Simulation summary

| Crystal | Symmetry | Case | Method | Remark | Result |
|---|---|---|---|---|---|
| CaLa | P4/mmm | 1 + 1 superlattice | SCAN | - | density of states within about 0.4 eV of the Fermi level 1.619 states/eV per atom |
| TaV | Cmmm, no. 65 | 1/1 superlattice | DFT-PBEsol | - | density of states within about 0.4 eV of the Fermi level 1.541 states/eV per atom; Drude plasma energy (mean over directions) 7.555 eV; resistivity times mean free path, ρλ (mean over directions) 4.131 10⁻¹⁶ Ω m² |
| TiCrN2 | P4/nmm | 2 + 2 superlattice | DFT-PBE | not the ground state | density of states within about 0.4 eV of the Fermi level 0.460 states/eV per atom; spin polarisation near the Fermi level 10.36 %; largest spin moment on one atom 2.365 μB |
| CoCuAlAs | Pmn21, no. 31 | - | DFT (r2SCAN) | - | density of states within about 0.4 eV of the Fermi level 0.419 states/eV per atom |
| Fe4MnPtPd2 | Pmmm, no. 47 | 2/2 superlattice | DFT-PBEsol | doubtful | density of states within about 0.4 eV of the Fermi level 1.198 states/eV per atom |
| ordered NiSi0.25Ge0.75 | Pm, no. 6 | - | DFT-PBEsol | - | density of states within about 0.4 eV of the Fermi level 0.324 states/eV per atom |
| MnCdAsI | P3m1, no. 156 | - | DFT-PBEsol | - | density of states within about 0.4 eV of the Fermi level 0.430 states/eV per atom; spin polarisation near the Fermi level -19.15 %; largest spin moment on one atom 4.131 μB |
| BaAl2Ga2 | Cmm2, no. 35 | 2/2 superlattice | DFT-PBEsol | doubtful: differences from other cells or methods may come from unequal k-meshes, smearings or other settings | density of states within about 0.4 eV of the Fermi level 0.274 states/eV per atom |